Calculated properties

## ordered Ga$_{0.75}$Al$_{0.25}$P (#215), Si in an interstitial position (Si$_\text{i}$), an ordered alloy
DFT (r2SCAN) results
silicon Bader net charge at a total defect charge of +2: 0.82 e